DFT results

r2SCAN+D3(BJ)-ATM+SOC run on Ta3Sn (Pm-3n, no. 223) finished: D(E) averaged from about 0.4 eV below to about 0.4 eV above EF = 0.944 states/eV per atom
PBEsol+D3 run on SiBiTe3 (P-31m, no. 162) finished: formation energy per atom = -0.17 eV per atom